formula; symmetry; case; method; remark; result
PdNiCuIn2; P3m1; -; mBEEF; -; density of states within about 0.4 eV of the Fermi level 0.456 states/eV per atom
cubic gold copper silicide AuCuSi (1 1 0); F-43m, #216; 10.1 Å film; r2SCAN+rVV10+SOC; -; work function 4.77 eV
CoPtCu2; P4mm; -; MACE-MPA-0 (machine-learned potential); without LO-TO splitting; highest zone-center phonon 227 cm⁻¹
monoclinic indium titanium oxide In2Ti2O7; C2/m, #12; -; PBEsol; -; "shear modulus (Hill average) 42.79 GPa; Young's modulus (Hill average) 116.1 GPa; Poisson's ratio (Hill average) 0.356; longitudinal speed of sound in a polycrystal 6.306 km/s; transverse speed of sound in a polycrystal 2.980 km/s"
Mg3Pd4Al2; P-3m1; neutral Mg-on-Al antisite, 36-atom cell; PBEsol; -; density of states within about 0.4 eV of the Fermi level 0.375 states/eV per atom
monoclinic Ba-Sr-Ca compound Ba2Sr6Ca (1 0 0); C2/m, #12; 18.7 Å film; LDA; -; density of states within about 0.2 eV of the Fermi level 1.300 states/eV per atom
SrLaGa2; P21/m; -; PBEsol; -; bulk modulus 39 GPa
orthorhombic Ta-W-Mo compound Ta5W6Mo; Immm, #71; V(W)^{×} (next to 2 Mo and 6 Ta), 24-atom cell, from the pure elements; r2SCAN; -; formation energy 3.60 eV
tetragonal Ta-Nb-In compound TaNbIn (1 0 0); I4mm, #107; 3.5 Å film; PBEsol; -; surface energy 2.24 J/m²
tetragonal Sr-Mg-Al compound SrMg6Al2; P4/mmm, #123; -; HISS; -; density of states within about 0.4 eV of the Fermi level 0.369 states/eV per atom
SmVO4; -; (101) film, about 9 Å thick; HISS; -; magnetic moment 0.83 μB per atom
tetragonal cesium thallium niobium telluride CsTl2NbTe4; I-42m, #121; -; mBJ; -; computed band gap 1.82 eV
wurtzite cadmium telluride (10-10); P63mc, #186; 4.0 Å film; r2SCAN; -; surface energy 0.22 J/m²
Pb6S5Te; P2/m; (110) surface, 11.0 Å film; HSE06; -; computed band gap 1.34 eV
InGaAsSb; P1; neutral As-on-In antisite (site 2 of 2), 32-atom cell, from the pure elements; PET-OMat-S (machine-learned potential); -; formation energy 1.02 eV
tetragonal Nb-Mo-Pt compound NbMo2Pt; P42/mmc, #131; -; optPBE-vdW; -; density of states within about 0.4 eV of the Fermi level 1.135 states/eV per atom